CrTiV3N5 (Amm2)
functional: DFT (PBE)
shear modulus: 246 GPa
Young's modulus: 588 GPa